Calculated properties

With r2SCAN, we obtain for Sc2ON (R-3m) a 300 K resistivity of 8-nm-wide square nanowires calculated with the r²SCAN functional of 23.1 μΩ cm.
Calculations on BaPd3Tl2 (P6mm) with r2SCAN yield a 300 K resistivity of 8-nm-wide square nanowires calculated with the r²SCAN functional of 12.0 μΩ cm.
Calculations on Sc2RuPt (Fm-3m, #225) with r2SCAN yield a 300 K resistivity of 8-nm-wide square nanowires calculated with the r²SCAN functional of 26.9 μΩ cm.
Calculations on Th3RhAl5 (P-62m, #189) with r2SCAN yield a 300 K resistivity of 8-nm-wide square nanowires calculated with the r²SCAN functional of 46.8 μΩ cm.
Calculations on CsY2S3 (P-3m1, #164) with r2SCAN yield a 300 K resistivity of 8-nm-wide square nanowires calculated with the r²SCAN functional of 66.1 μΩ cm.
Calculations on NiCuSn2 (P-3m1, #164) with r2SCAN yield a 300 K resistivity of 8-nm-wide square nanowires calculated with the r²SCAN functional of 16.4 μΩ cm.
Calculations on MgTi4C2S (P-6m2, #187) with r2SCAN yield a 300 K resistivity of 8-nm-wide square nanowires calculated with the r²SCAN functional of 27.0 μΩ cm.
With r2SCAN, we obtain for ScVGeH (I4/mmm, #139) a 300 K resistivity of 8-nm-wide square nanowires calculated with the r²SCAN functional of 35.7 μΩ cm.
With r2SCAN, we obtain for MgCuGe (P4/nmm) a 300 K resistivity of 8-nm-wide square nanowires calculated with the r²SCAN functional of 20.1 μΩ cm.
Calculations on RbK7ZnSn (P3m1) with r2SCAN yield a 300 K resistivity of 8-nm-wide square nanowires calculated with the r²SCAN functional of 23.4 μΩ cm.
Calculations on SrCu2Sn2 (C2/m, #12) with r2SCAN yield a 300 K resistivity of 8-nm-wide square nanowires calculated with the r²SCAN functional of 28.7 μΩ cm.
Calculations on HfTiOs2 (Fm-3m, #225) with r2SCAN yield a 300 K resistivity of 8-nm-wide square nanowires calculated with the r²SCAN functional of 40.1 μΩ cm.
Calculations on LiHfRh2 (Fm-3m, #225) with r2SCAN yield a 300 K resistivity of 8-nm-wide square nanowires calculated with the r²SCAN functional of 14.5 μΩ cm.
With r2SCAN, we obtain for Ti4AlGeC2 (P-6m2) a 300 K resistivity of 8-nm-wide square nanowires calculated with the r²SCAN functional of 26.0 μΩ cm.
Calculations on SrAu5 (P6/mmm) with r2SCAN yield a 300 K resistivity of 8-nm-wide square nanowires calculated with the r²SCAN functional of 16.4 μΩ cm.
Calculations on LiPt2Zn (P4/mmm, #123) with r2SCAN yield a 300 K resistivity of 8-nm-wide square nanowires calculated with the r²SCAN functional of 17.9 μΩ cm.
Calculations on Li2IrAl (F-43m) with r2SCAN yield a 300 K resistivity of 8-nm-wide square nanowires calculated with the r²SCAN functional of 21.2 μΩ cm.
Calculations on LaPt2B (P6222, #180) with r2SCAN yield a 300 K resistivity of 8-nm-wide square nanowires calculated with the r²SCAN functional of 57.4 μΩ cm.
With r2SCAN, we obtain for Ca2PdH4 (I4/mmm, #139) a 300 K resistivity of 8-nm-wide square nanowires calculated with the r²SCAN functional of 23.0 μΩ cm.
With r2SCAN, we obtain for Hf3AlB4 (P-6m2) a 300 K resistivity of 8-nm-wide square nanowires calculated with the r²SCAN functional of 32.2 μΩ cm.
Calculations on rock-salt YP (Fm-3m, #225) with r2SCAN yield a 300 K resistivity of 8-nm-wide square nanowires calculated with the r²SCAN functional of 131.8 μΩ cm and a ρ_ph(300 K) × density of 149.7 μΩ cm g/cm³.
With r2SCAN, we obtain for MgPd6Pb (Fm-3m) a 300 K resistivity of 8-nm-wide square nanowires calculated with the r²SCAN functional of 34.9 μΩ cm.
Calculations on GaHf2SbTe2 (P-4m2, #115) with r2SCAN yield a 300 K resistivity of 8-nm-wide square nanowires calculated with the r²SCAN functional of 111.2 μΩ cm.
With r2SCAN, we obtain for ZrBeB (P-6m2, #187) a 300 K resistivity of 8-nm-wide square nanowires calculated with the r²SCAN functional of 23.1 μΩ cm.
Calculations on MgPd2In (Fm-3m, #225) with r2SCAN yield a 300 K resistivity of 8-nm-wide square nanowires calculated with the r²SCAN functional of 16.9 μΩ cm.
With r2SCAN, we obtain for K3Ba2Cu2 (P-6m2, #187) a 300 K resistivity of 8-nm-wide square nanowires calculated with the r²SCAN functional of 40.3 μΩ cm.
Calculations on Sr4Pt4GeP3 (R3) with r2SCAN yield a 300 K resistivity of 8-nm-wide square nanowires calculated with the r²SCAN functional of 247.0 μΩ cm.
Calculations on Ca2Pd (I4/mmm, #139) with r2SCAN yield a 300 K resistivity of 8-nm-wide square nanowires calculated with the r²SCAN functional of 21.2 μΩ cm.
Calculations on ScNi2Al (Fm-3m) with r2SCAN yield a 300 K resistivity of 8-nm-wide square nanowires calculated with the r²SCAN functional of 18.1 μΩ cm.
Calculations on ScRhH (P4/mmm, #123) with r2SCAN yield a 300 K resistivity of 8-nm-wide square nanowires calculated with the r²SCAN functional of 5.0 μΩ cm.
With r2SCAN, we obtain for Sc2TlC (P63/mmc, #194) a 300 K resistivity of 8-nm-wide square nanowires calculated with the r²SCAN functional of 18.7 μΩ cm.
With r2SCAN, we obtain for Heusler Ni2HfAl a 300 K resistivity of 8-nm-wide square nanowires calculated with the r²SCAN functional of 42.5 μΩ cm.